| formula | system | method | remark | dopant solution energy per Al atom, referenced to α-Al2O3 and HF consumed and monoclinic ZrO₂ and H₂O released [eV per Al] | vacuum-level step change ΔΔE_vac (doped minus undoped, dopant side minus opposite side) [eV] |
|---|---|---|---|---|---|
| a free-standing (100) film of 6 cation layers cut from polar orthorhombic (Pca21) ZrO2 | polar axis c, 1×2 cell, bare, doped with 1 Al for Zr and 1 F for O per 51 Å² cell, dopants in the outermost cation layer | PBEsol on r2SCAN+rVV10 geometries | not checked against measurements; the doped film is only metastable | -1.420 | 0.72 |